| crystal | symmetry | system | method | result |
|---|---|---|---|---|
| AgCu2Sn4 | R-3m | - | PET-MAD-S 1.6 (machine-learned potential) | formation energy per atom 0.06 eV per atom |
| Mo3N2 | R-3c | (10-11) surface, 4.2 Å film | PET-OMAD-S (machine-learned potential) | surface energy per unit area 2.14 J/m^2 |